At the AM05 level, cubic perovskite barium lead oxide shows a DOS within ~0.2 eV of E$_F$ of 0.402 states/eV per atom.
At the PBEsol level, cubic perovskite LiWO$_3$ (space group Pm$\bar{3}$m) (remark: doubtful) shows a DOS within ~0.2 eV of E$_F$ of 0.194 states/eV per atom.
At the PBE level, InSbTe$_3$ (space group Immm) (in the unit cell of BiSbTe$_3$) shows a DOS within ~0.2 eV of E$_F$ of 0.431 states/eV per atom.
At the PBEsol level, NbWO$_5$ (niobium tungsten oxide) (space group Amm2) shows a DOS within ~0.2 eV of E$_F$ of 0.453 states/eV per atom.
At the PBEsol level, B2 NiAl (space group Pm-3m) (-0.75% biaxial strain in the (001) plane) shows a DOS within ~0.2 eV of E$_F$ of 0.409 states/eV per atom, an average band velocity magnitude at E$_F$ of 7.396 10⁵ m/s, a strain energy of 0.493 meV per atom and an average in-plane stress (tensile positive) of -0.827 GPa.
At the WC level, a sheet of CdSiSeTe2 (+1% uniaxial strain in its plane, at right angles to a shortest lattice vector) (remark: doubtful) shows a DOS within ~0.2 eV of E$_F$ of 0.369 states/eV per atom.
At the GFN1-xTB (tight binding) level, a two-dimensional crystal of titanium(IV) selenide (biaxial strain ε$_∥$ = -3%) shows a DOS within ~0.2 eV of E$_F$ of 0.601 states/eV per atom, a strain energy of 7.316 meV per atom and an average in-plane stress (tensile positive) of -1.151 N/m.
At the r2SCAN level, In$_2$GaTe$_2$Se (space group Immm) (uniaxial [010] strain of -1.5%) shows a DOS within ~0.2 eV of E$_F$ of 0.363 states/eV per atom, a strain energy of 1.535 meV per atom and a uniaxial stress (tension positive) of -1.173 GPa.
According to vdW-DF-cx, intermetallic TiMo (space group Pm$\bar{3}$m) has a DOS within ~0.2 eV of E$_F$ of 1.697 states/eV per atom, an average band velocity magnitude at E$_F$ of 4.206 10⁵ m/s, an unscreened plasma energy averaged over polarisation directions of 8.624 eV and a ρ × λ (directional average) of 3.658 10⁻¹⁶ Ω m².
According to PBE, L12 Au$_3$Ni (external pressure of 6 GPa) (remark: doubtful) has a DOS within ~0.2 eV of E$_F$ of 0.605 states/eV per atom.
At the PBEsol level, intermetallic MnFe$_2$Ni$_3$ (space group Pmmm) (under biaxial strain of -0.75% in the (100) plane) shows a DOS within ~0.2 eV of E$_F$ of 1.083 states/eV per atom, a spin polarisation near the Fermi level of 29.37 %, a largest atomic spin magnetic moment of 2.389 μB, a strain energy of 1.779 meV per atom and an average in-plane stress (tensile positive) of -3.534 GPa.
According to TPSS, TaNbW$_2$C$_2$N$_2$ (space group Pmm2) (under biaxial strain of +4.5% in the (001) plane) has a DOS within ~0.2 eV of E$_F$ of 0.081 states/eV per atom.
According to r2SCAN, SnSi$_4$C$_3$Ge$_2$ (space group R3m) has a DOS within ~0.2 eV of E$_F$ of 0.108 states/eV per atom.
At the r2SCAN level, MgGa2P2 (space group R-3m) shows a DOS within ~0.2 eV of E$_F$ of 0.059 states/eV per atom.
At the LDA level, intermetallic Nb$_3$Mo$_3$NiAl (space group Pmm2) shows a DOS within ~0.2 eV of E$_F$ of 1.185 states/eV per atom.
At the SCAN level, Pd$_4$GeSi (space group P$\bar{6}$m2) (external pressure of 3 GPa) shows a DOS within ~0.2 eV of E$_F$ of 0.455 states/eV per atom.